formula, symmetry, case, functional, remark, result
In3GaSb4, I-42m, "neutral Ga vacancy, 40-atom cell", r2SCAN, -, average outward relaxation of the first-neighbor shell around the defect -0.306 angstrom; largest host-atom relaxation distance 0.307 angstrom
Pd3As, P1, "neutral As vacancy defect, calculated in a cell of 32 atoms", r2SCAN, -, average outward relaxation of the first-neighbor shell around the defect -0.074 angstrom; largest host-atom relaxation distance 0.271 angstrom
V2MnBr6, C2/m, "neutral Br vacancy defect (next to 1 Mn and 2 V), calculated in a cell of 27 atoms", r²SCAN+rVV10, not the ground state, average outward relaxation of the first-neighbor shell around the defect -0.015 angstrom; largest host-atom relaxation distance 0.110 angstrom
ordered Nb3Al0.5Ga0.5, Pm-3, "neutral Al vacancy defect, calculated in a cell of 32 atoms", r2SCAN, -, average outward relaxation of the first-neighbor shell around the defect 0.017 angstrom; largest host-atom relaxation distance 0.026 angstrom
ordered Cs0.5K0.5InI2, P2/m, "neutral Cs vacancy defect, calculated in a cell of 32 atoms", HSE06, -, average outward relaxation of the first-neighbor shell around the defect -0.024 angstrom; largest host-atom relaxation distance 0.376 angstrom
monoclinic cobalt metagermanate, -, "neutral Ge-on-Co antisite defect (site 2 of 2), calculated in a cell of 40 atoms", HSE06, -, average outward relaxation of the first-neighbor shell around the defect 0.111 angstrom; largest host-atom relaxation distance 0.241 angstrom
NbV3O8, Pm, "neutral O vacancy defect (site 8 of 8), calculated in a cell of 24 atoms", PBEsol, -, average outward relaxation of the first-neighbor shell around the defect 0.023 angstrom; largest host-atom relaxation distance 0.136 angstrom
SrPt3Si2, P6_3/mmc, "neutral Si-on-Pt antisite defect (12-fold site), calculated in a cell of 36 atoms", r2SCAN, -, average outward relaxation of the first-neighbor shell around the defect -0.008 angstrom; largest host-atom relaxation distance 0.120 angstrom
Pt11Al5, P2/m, "neutral Pt vacancy defect (site 5 of 7), calculated in a cell of 32 atoms", r2SCAN, -, average outward relaxation of the first-neighbor shell around the defect -0.056 angstrom; largest host-atom relaxation distance 0.180 angstrom
Y2Pd2Ga3, C2/m, "neutral Pd vacancy defect, calculated in a cell of 28 atoms", r2SCAN, -, average outward relaxation of the first-neighbor shell around the defect -0.025 angstrom; largest host-atom relaxation distance 0.202 angstrom
Mg2InN, R-3m, "neutral Mg vacancy defect, calculated in a cell of 28 atoms", r2SCAN, -, average outward relaxation of the first-neighbor shell around the defect 0.207 angstrom; largest host-atom relaxation distance 0.221 angstrom
ZrTiMoIr, F-43m, "neutral Mo-on-Ir antisite defect, calculated in a cell of 32 atoms", r2SCAN, -, average outward relaxation of the first-neighbor shell around the defect 0.021 angstrom; largest host-atom relaxation distance 0.025 angstrom
Ca2RhIn3, R-3m, "neutral In-on-Rh antisite defect, calculated in a cell of 24 atoms", r2SCAN, -, average outward relaxation of the first-neighbor shell around the defect 0.127 angstrom; largest host-atom relaxation distance 0.136 angstrom
Sr2NiCuSb2, P-6m2, "neutral Ni vacancy defect, calculated in a cell of 24 atoms", r2SCAN, -, average outward relaxation of the first-neighbor shell around the defect 0.104 angstrom; largest host-atom relaxation distance 0.104 angstrom
TaRu3Co2Al4, Amm2, "neutral Co vacancy defect (next to 8 Al, 4 Co and 2 Ru), calculated in a cell of 40 atoms", PBEsol, -, average outward relaxation of the first-neighbor shell around the defect 0.007 angstrom; largest host-atom relaxation distance 0.060 angstrom
Ti5V3C4, Cm, "neutral C vacancy defect (site 1 of 4), calculated in a cell of 36 atoms", r2SCAN, -, average outward relaxation of the first-neighbor shell around the defect -0.012 angstrom; largest host-atom relaxation distance 0.238 angstrom
HfCu4Zn, F-43m, "neutral Hf-on-Cu antisite defect, calculated in a cell of 24 atoms", r2SCAN, -, average outward relaxation of the first-neighbor shell around the defect 0.075 angstrom; largest host-atom relaxation distance 0.108 angstrom
Mn3Cu3Se8, R-3m, "neutral Cu vacancy defect (6-fold site), calculated in a cell of 28 atoms", r2SCAN, -, average outward relaxation of the first-neighbor shell around the defect -0.032 angstrom; largest host-atom relaxation distance 0.134 angstrom
ordered Ga0.75Al1.25NP, Pm, "neutral Ga vacancy defect (next to 3 N), calculated in a cell of 32 atoms", r2SCAN, doubtful: the result may have an error that comes from the set-up or the analysis, average outward relaxation of the first-neighbor shell around the defect 0.351 angstrom
PtCu6, I4/mmm, "neutral Pt vacancy defect, calculated in a cell of 35 atoms", r2SCAN, -, average outward relaxation of the first-neighbor shell around the defect -0.063 angstrom; largest host-atom relaxation distance 0.092 angstrom
In2GaAlSb4, P-4m2, "neutral Sb-on-In antisite (site 3 of 3), 32-atom cell", r2SCAN, -, average outward relaxation of the first-neighbor shell around the defect 0.143 angstrom; largest host-atom relaxation distance 0.149 angstrom
Ba3ZrCr2O9, P-3m1, "neutral Ba vacancy (site 1 of 2), 30-atom cell", r2SCAN, -, average outward relaxation of the first-neighbor shell around the defect 0.009 angstrom; largest host-atom relaxation distance 0.191 angstrom
ScIr2NiB, P4/mmm, "neutral Ni-on-Sc antisite defect, calculated in a cell of 30 atoms", r2SCAN, -, average outward relaxation of the first-neighbor shell around the defect -0.020 angstrom; largest host-atom relaxation distance 0.105 angstrom
Zr3MnAl3Si2, P-62m, "neutral Zr vacancy defect, calculated in a cell of 27 atoms", r2SCAN, -, average outward relaxation of the first-neighbor shell around the defect -0.015 angstrom; largest host-atom relaxation distance 0.144 angstrom